First-principles data

Formula & Symmetry & Functional & Result \\
\hline
RbMgInBr6 (rubidium magnesium indium bromide) & P312, No. 149 & DFT-HSE06 & elastic stiffness c33 13.72 GPa; elastic stiffness c44 5.12 GPa; ν (Hill average) 0.304; polycrystalline longitudinal sound velocity 2.488 km s⁻¹; S-wave velocity of the polycrystalline material 1.321 km s⁻¹; Debye temperature from elastic wave velocities 132.7 K \\
Cu4S4TeZn & I-4, No. 82 & DFT-PBEsol & elastic stiffness c33 96.21 GPa; elastic stiffness c44 23.98 GPa; ν (Hill average) 0.422; polycrystalline longitudinal sound velocity 4.510 km s⁻¹; S-wave velocity of the polycrystalline material 1.657 km s⁻¹; Debye temperature from elastic wave velocities 211.4 K \\
S5TeZn6 & P3m1, No. 156 & DFT-PBEsol & elastic stiffness c33 139.4 GPa; elastic stiffness c44 25.30 GPa; ν (Hill average) 0.308; polycrystalline longitudinal sound velocity 4.973 km s⁻¹; S-wave velocity of the polycrystalline material 2.619 km s⁻¹; Debye temperature from elastic wave velocities 318.2 K \\
RhNiSi4 & R-3m & DFT-r2SCAN & elastic stiffness c33 273.5 GPa; elastic stiffness c44 49.70 GPa; ν (Hill average) 0.368; polycrystalline longitudinal sound velocity 6.621 km s⁻¹; S-wave velocity of the polycrystalline material 3.028 km s⁻¹; Debye temperature from elastic wave velocities 421.8 K \\
intermetallic SrPt2Zn3 & P6/mmm, No. 191 & DFT-PBEsol & elastic stiffness c33 230.2 GPa; elastic stiffness c44 47.03 GPa; free-carrier plasma energy averaged over all directions 6.323 eV; ħω_p,ab 5.088 eV; Drude ħω_p (c-axis component) 8.256 eV; orientation-averaged ρλ product 10.84 10⁻¹⁶ Ω m² \\
Hf4SnPbAs6 (hafnium tin lead arsenide) & I-42m, No. 121 & DFT-PBEsol & elastic stiffness c33 200.3 GPa; elastic stiffness c44 24.70 GPa; ν (Hill average) 0.323; polycrystalline longitudinal sound velocity 4.063 km s⁻¹; S-wave velocity of the polycrystalline material 2.078 km s⁻¹; Debye temperature from elastic wave velocities 255.5 K \\
HfZrSnC (hafnium zirconium tin carbide) & P63mc, No. 186 & DFT-PBEsol & elastic stiffness c33 261.5 GPa; elastic stiffness c44 100.8 GPa; ν (Hill average) 0.234; polycrystalline longitudinal sound velocity 5.284 km s⁻¹; S-wave velocity of the polycrystalline material 3.115 km s⁻¹; Debye temperature from elastic wave velocities 397.5 K \\
Sr2CoAuN (strontium cobalt gold nitride) & P4/mmm, No. 123 & DFT-HSE06 & elastic stiffness c33 281.4 GPa; elastic stiffness c44 26.05 GPa; ν (Hill average) 0.269; polycrystalline longitudinal sound velocity 4.201 km s⁻¹; S-wave velocity of the polycrystalline material 2.360 km s⁻¹; Debye temperature from elastic wave velocities 285.3 K \\
RbLi2Sb (rubidium lithium antimonide) & R3m, No. 160 & DFT-PBEsol & elastic stiffness c33 33.93 GPa; elastic stiffness c44 0.75 GPa; ν (Hill average) 0.306 \\
NaLi3Se2 & P-4m2 & PBEsol+D3 & elastic stiffness c33 65.98 GPa; elastic stiffness c44 16.49 GPa; ν (Hill average) 0.265; polycrystalline longitudinal sound velocity 4.609 km s⁻¹; S-wave velocity of the polycrystalline material 2.607 km s⁻¹; Debye temperature from elastic wave velocities 322.9 K \\
V2PdAuS4 & P-3m1 & DFT-PBEsol & elastic stiffness c33 463.3 GPa; elastic stiffness c44 34.40 GPa; ν (Hill average) 0.300; polycrystalline longitudinal sound velocity 5.400 km s⁻¹; S-wave velocity of the polycrystalline material 2.886 km s⁻¹; Debye temperature from elastic wave velocities 383.6 K \\
Ge3Si2Sr3Zn & P-62m, No. 189 & DFT-PBEsol & elastic stiffness c33 76.68 GPa; elastic stiffness c44 25.39 GPa; ν (Hill average) 0.284; polycrystalline longitudinal sound velocity 3.976 km s⁻¹; S-wave velocity of the polycrystalline material 2.185 km s⁻¹; Debye temperature from elastic wave velocities 256.1 K \\